{"formula": "Mo(NH2)Br2* → Mo(HBr)(NH)Br* on the Mo/N-terminated β-Mo2N(001) surface", "xc": "harmonic transition-state theory on RPBE//rev-vdW-DF2", "remark": "only an estimate, as no saddle converged", "decadic logarithm of the forward rate coefficient in s⁻¹ at 200 °C": -5.4, "decadic logarithm of the forward rate coefficient in s⁻¹ at 300 °C": -2.0, "decadic logarithm of the forward rate coefficient in s⁻¹ at 400 °C": 0.3}
{"formula": "Cl substituting for one Si atom in the outermost atomic layer of Si-terminated Mo3Si(110)", "case": "Cl shifts off the site during geometry optimization", "xc": "r²SCAN+rVV10 on rescaled rev-vdW-DF2 geometries", "remark": "the same calculation in rev-vdW-DF2 missed its lab check on pure metals", "E_f(Cl_Si) vs. HCl(g) − 0.5 H2(g) and solid Si [eV]": 0.59, "impurity segregation energy, E(this site) − E(same site type 3.2 Å deep) [eV]": -4.94}
{"formula": "TiSi2", "sg": "Cmcm, no. 63", "case": "0.2 at% Si above stoichiometry", "xc": "RPBE + transition-state theory with r²SCAN vibrations", "remark": "the same calculation in r2SCAN missed its lab check on diffusion in compounds; leaves out a mechanism that could be faster; a lower path may exist", "diffusion activation energy Q in the b direction at 300 °C for net transport of entire formula units (not tracer diffusion) [eV]": 4.21, "log10 of the mass-transport (not tracer) diffusion coefficient of whole formula units in cm²/s at 100 °C along the b axis": -55.5, "log10 of the mass-transport (not tracer) diffusion coefficient of whole formula units in cm²/s at 300 °C along the b axis": -35.7, "log10 of the mass-transport (not tracer) diffusion coefficient of whole formula units in cm²/s at 400 °C along the b axis": -30.2}
{"formula": "W at the (21-31) twin boundary in hcp Ru", "case": "most stable site, one solute atom per 0.93 nm²", "xc": "r²SCAN", "smallest W-Ru spacing around the W solute [Å]": 2.48, "QTAIM charge of the W solute [e]": 0.92, "Voronoi volume of the W solute [Å³]": 15.9}